Computed values

- Al₆Re (Cmcm, orthorhombic), defect pair of N at an interstitial site and an Al vacancy (Nᵢ–V_Al), vacancy on the 8e Al site, in a hole beside the vacant site: RPBE (remark: not checked against measurements) formation energy relative to the most stable N site in the extreme Al-rich limit, where a native defect has zero formation energy 2.19 eV, formation energy relative to the most stable N site in the extreme Re-rich limit, where a native defect has zero formation energy 1.62 eV, ΔE_f relative to the most stable N site (midpoint chemical potentials) 1.83 eV